Calculated properties

compound & case & functional & remark & energy released on binding a free OH radical (positive if bound), charge 0 throughout [eV] & ΔEb (positive if bound) relative to a free OH radical for EF = E_VBM(GaN) [eV] & binding energy (positive if bound) relative to a free OH radical, Fermi level at mid-gap of GaN [eV] & binding energy of OH (positive for bound) referenced to the free OH radical, EF at the conduction-band minimum of GaN [eV] \\
\hline
a Ga dangling bond (backed by three N) with added OH near the interface of HfO2 on GaN(0001) & 0.7 Å into the GaN from interface 1, the Ga face, (0001), of GaN against HfO2 & HISS & one site in one model; the site was built around H, so may be tight; a lower structure may be missing; the passivant also bonds to other atoms; its depth differs with its charge; not checked against measurements & 5.00 & 1.66 & 3.68 & 4.79 \\